Task: estimate the MACE-MPA-0 (machine-learned potential) result for the (001) surface plane of magnesium oxide (t_film = 8.3 Å).
Answer: E_surf 0.74 J/m^2
Measurements on the (001) surface of MgO (Fm-3m) find a surface energy of 1.2 J/m² ((001) face, extrapolated to 0 K).

Task: estimate the LDA result for MgZnCd₈Se₁₀ (Pm).
Answer: V/N 26.2 Å³ per atom

Task: estimate the PBE result for a B-on-Si substitution (3-fold site) in Si₂CGe (R3m) (1 out of 14).
Answer: D(E) averaged from about 0.4 eV below to about 0.4 eV above EF 0.210 states/eV per atom

Task: estimate the PBE+D3 result for a sheet of 4H-SnS2 (P63mc) (1 layer).
Answer: electron affinity (EA) 5.18 eV
In experiments on SnS2 (P-3m1), the electron affinity is 4.2 eV.

Q: What does PET-OMat-S (machine-learned potential) give for NbW2CrP2 (P4mm)?
A: The E_f is -0.26 eV atom⁻¹.

Task: estimate the SCAN result for the (112̄0) surface plane of Cs₆O₂ICl (P6̄m2) (t_film = 16.2 Å).
Answer: ionization potential (IP) 2.30 eV

Q: What does PET-OMat-S (machine-learned potential) give for In₂Al₅Ga₃Sb₁₀ (Pm)?
A: The vL (polycrystal) is 4.015 km/s, the transverse sound velocity vt of the polycrystalline aggregate is 2.292 km/s and the θD from the mean sound velocity is 240.4 K.

Task: estimate the PBE+D3(BJ) result for a sheet of In3Se2S (Cm) (2 layers).
Answer: electron affinity (EA) 4.62 eV

Q: What does PBE+D3(BJ) give for BiSbTe₃ (C2/m)?
A: The V/N is 32.6 Å³ per atom.

Task: estimate the MEAM (force field) result for LiMg2 (R32).
Answer: V/N 22.0 Å³ per atom

Q: What does SevenNet-l3i5 (machine-learned potential) give for the (110) surface plane of rock-salt hafnium carbide (Fm3̄m) (t_film = 9.9 Å)?
A: The E_surf is 3.11 J/m^2.
In experiments on HfC (phase not stated), the mean surface energy is 2.13 J/m² (1723 K, multiphase equilibrium).

Task: estimate the LDA result for a sheet of SnSSe (P3m1) (2-layer slab).
Answer: energy of cleavage 0.18 J/m^2

Task: estimate the PBEsol result for the (100) surface of Nb4CN2 (I-4m2) (6.6 Å film).
Answer: average nearest-neighbor distance ⟨dNN⟩ 2.106 Å, z_max − z_min of the slab's atomic positions 4.713 Å and smallest interatomic separation 2.033 Å

Task: estimate the PBEsol result for the (001) surface plane of cubic dititanium carbide (t_film = 4.3 Å).
Answer: D(E) averaged from about 0.2 eV below to about 0.2 eV above EF 0.628 states/eV per atom

Task: estimate the PBEsol result for the (100) surface plane of Li₂Au₅ (C2/m) (t_film = 14.0 Å).
Answer: workfunction 4.60 eV

Task: estimate the PBE result for the (001) surface plane of rhodium silicide (P2₁/c) (t_film = 5.1 Å).
Answer: calculated band-gap energy 0.00 eV

Task: estimate the PBEsol result for a neutral vacancy on the B sublattice in gadolinium hexaboride (Pm3̄m) (28-atom cell, B-rich growth conditions).
Answer: ΔEf 3.28 eV

Task: estimate the PBE result for the (100) surface of TaRuO4 (Cmmm) (9.6 Å film) (remark: doubtful: it includes the strain energy of another functional's geometry).
Answer: E_surf 1.35 J/m^2

Q: What does PBEsol give for the (010) surface plane of dicalcium cuprate (Immm) (t_film = 3.8 Å)?
A: The workfunction is 4.05 eV.

Q: What does PBE give for ZrHf₃O₈ (C2/m)?
A: The calculated density is 8.167 g cm⁻³, the average nearest-neighbor distance ⟨dNN⟩ is 2.096 Å, the lattice constant a is 9.738 Å, the unit-cell parameter b is 6.470 Å, the unit-cell edge length c is 4.871 Å and the angle β between the conventional lattice vectors a and c is 90.06 degrees.

Q: What does LDA give for the (110) surface plane of MnZn (Pm3̄m) (t_film = 8.3 Å)?
A: The net spin moment is 1.50 μ_B/atom.

Task: estimate the PBEsol result for SnPb3Se4 (Pm-3m).
Answer: V/N 27.9 Å³ per atom

Q: What does PBE give for the (100) surface plane of Pd₂Ni₃ (C2/m) (t_film = 3.7 Å) (remark: doubtful)?
A: The D(E) averaged from about 0.2 eV below to about 0.2 eV above EF is 1.679 states/eV per atom.

Task: estimate the HSE03 result for the (010) surface plane of Al₂InGa₃Sb₆ (Cm) (t_film = 6.6 Å).
Answer: ionization potential (IP) 4.98 eV

Q: What does HSE06 give for a neutral S-on-Au antisite (site 1 of 2) in Au2SnS3 (Cc) (36-atom cell)?
A: The calculated highest occupied to lowest unoccupied eigenvalue gap is 0.946 eV, the total spin moment ms of the cell is 1 μ_B and the maximum atom-resolved spin moment is 0.224 μ_B.

Task: estimate the PBE+D3(BJ) result for a sheet of Sn₂GeSSe₅ (Cm) (1 ML) (remark: doubtful).
Answer: electron affinity (EA) 5.46 eV

Task: estimate the LDA result for a neutral vacancy on the C sublattice in HfNbCN (R3m) (calculated in a cell of 28 atoms).
Answer: D(E) averaged from about 0.4 eV below to about 0.4 eV above EF 0.353 states/eV per atom

Task: estimate the PBE result for the (0001) surface plane of hexagonal tantalum disilicide (t_film = 8.8 Å).
Answer: D(E) averaged from about 0.2 eV below to about 0.2 eV above EF 0.768 states/eV per atom

Q: What does PBEsol give for Hf3ZrSn2O2 (C2)?
A: The E_f is -1.42 eV atom⁻¹.

Q: What does PBEsol give for the (101̄0) surface plane of tantalum nitride (P6̄2m) (t_film = 16.5 Å)?
A: The D(E) averaged from about 0.2 eV below to about 0.2 eV above EF is 0.248 states/eV per atom.

Q: What does PBE give for a neutral vacancy on the Al sublattice in In₂AlSb₃ (I4̄m2) (30 atoms per supercell, pure elements as reference) (remark: doubtful: it includes the strain energy of another functional's geometry)?
A: The ΔEf is 1.87 eV.

Q: What does SevenNet-l3i5+D3(BJ) (machine-learned potential) give for Bi₂SSeTe (R3m)?
A: The C44 is 23.50 GPa.